According to isotropic Eliashberg theory in r2SCAN, Nb7Mo2 (Immm) has a superconducting critical temperature T_c (isotropic Migdal–Eliashberg, r2SCAN, with any spin–orbit coupling correction) of 10.5 K.
According to isotropic Eliashberg theory in r2SCAN, MoZn3 (I4/mmm) (spin-orbit: if heavy) has a superconducting critical temperature T_c (isotropic Migdal–Eliashberg, r2SCAN, with any spin–orbit coupling correction) of 0.5 K.
According to isotropic Eliashberg theory in r2SCAN, NdRu2B2 (Fddd) has a superconducting critical temperature T_c (isotropic Migdal–Eliashberg, r2SCAN, with any spin–orbit coupling correction) of 1.0 K.
At the isotropic Eliashberg theory in r2SCAN level, Ti2InN MAX phase shows a superconducting critical temperature T_c (isotropic Migdal–Eliashberg, r2SCAN, with any spin–orbit coupling correction) of 1.0 K.
According to isotropic Eliashberg theory in r2SCAN, Ti5CN4 (R-3m) has a superconducting critical temperature T_c (isotropic Migdal–Eliashberg, r2SCAN, with any spin–orbit coupling correction) of 8.1 K.
At the isotropic Eliashberg theory in r2SCAN level, In3Se4 (R-3m) shows a superconducting critical temperature T_c (isotropic Migdal–Eliashberg, r2SCAN, with any spin–orbit coupling correction) of 1.9 K.
According to isotropic Eliashberg theory in r2SCAN, cubic Ti2C has a superconducting critical temperature T_c (isotropic Migdal–Eliashberg, r2SCAN, with any spin–orbit coupling correction) of 0.0 K.
According to isotropic Eliashberg theory in r2SCAN, Zr2ZnIn3 (Cmmm) has a superconducting critical temperature T_c (isotropic Migdal–Eliashberg, r2SCAN, with any spin–orbit coupling correction) of 0.0 K.
According to isotropic Eliashberg theory in r2SCAN, Zr3TiN4 (R-3m) has a superconducting critical temperature T_c (isotropic Migdal–Eliashberg, r2SCAN, with any spin–orbit coupling correction) of 13.1 K.
According to isotropic Eliashberg theory in r2SCAN, Sc2Rh5ZnB2 (P4/mbm) has a superconducting critical temperature T_c (isotropic Migdal–Eliashberg, r2SCAN, with any spin–orbit coupling correction) of 0.0 K.
According to Eliashberg theory (on r2SCAN's linear response, with PBEsol's spin-orbit correction), ScHfN2 (P4/mmm) (spin-orbit: if heavy) has a superconducting critical temperature T_c (isotropic Migdal–Eliashberg, r2SCAN, with any spin–orbit coupling correction) of 0.8 K, an anisotropic Migdal–Eliashberg critical temperature T_c (r²SCAN, SOC-corrected where applicable) of 1.5 K, a dimensionless e-ph coupling constant of 0.41, an ω_log of 36.7 meV, a Sommerfeld constant from r2SCAN with any spin-orbit coupling correction included of 2.72 mJ/(mol K²) and a London magnetic penetration depth of the defect-free crystal (r2SCAN plus any SOC correction) of 34 nm.